| crystal | space group | case | method | density of states within about 0.4 eV of the Fermi level [states/eV per atom] |
|---|---|---|---|---|
| Ta2Pd9Ga | P4/mmm | neutral point defect V(Pd) (site 3 of 4), supercell of 24 atoms | SOGGA | 0.648 |